| crystal | system | theory | remark | initial-state In 1s binding-energy shift (relative to its element's mean in the defect-free film) [eV] | initial-state In 1s binding-energy shift (relative to the same atom without the defect) [eV] |
|---|---|---|---|---|---|
| a-InGaZnO4 (cooling rate 270 K/ps) | In atom (neighbours O at 2.04, 2.10, 2.23, 2.29, 2.33 and 2.63 Å; nearest metal Ga at 2.92 Å; 3.8 Å from the defect) at an O vacancy (charge +2; the missing O was bonded to 1 In, 1 Ga and 1 Zn; nearest metals Ga at 1.7 Å, Zn at 2.4 Å, In at 2.9 Å, Zn at 3.1 Å and In at 3.6 Å) | DFT (r2SCAN) | not checked against measurements; a learned potential made the glass; the structure isn't a minimum in HSE06; without the cell's charged background, about 0.2 eV higher per unit of positive charge; with the core hole its sign may differ | 0.45 | 0.81 |